DFT results

[GGA-PBEsol] V2Fe3CoGa2 (space group #160): energy of formation = -0.4 eV/atom